Calculated properties

- α-cristobalite SiO2(101) slab bearing 4.9 single silanols (≡Si-OH) per square nanometer of surface, band of the skeletal bend at CH bonded to two C and Hf (the lower in wavenumber of 2 such; 2 modes per cell) at the reacting site after the step O-Hf(C5H5)(NMe2)(OH)* + H2O → O-Hf(C5H5)(OH)2* + HNMe2 (earlier: HfCp(NMe2)3 binds at O-H and loses NMe2 as HNMe2, then H2O replaces the grafted group's NMe2 with OH, releasing HNMe2), in-plane cell area of 1.6 nm²: PBEsol (remark: not checked against measurements; the product may have lower forms; rough, from few k-points) infrared band strength per cell, summed over the two in-plane axes 5.0 km/mol